When the sodium indium iodide NaIn₂I₃ (space group Immm, #71) is calculated with r2SCAN meta-GGA, the longest Na–neighbour distance in the first coordination sphere is 3.426 Å. We ran HSE06 hybrid DFT on NaBO₂ (sodium metaborate) (space group Cmc2₁, #36) (under uniaxial strain of +1.5% in the [010] direction) and found that its longest Na–neighbour distance in the first coordination sphere is 2.391 Å and its average transverse strain is -0.906 %.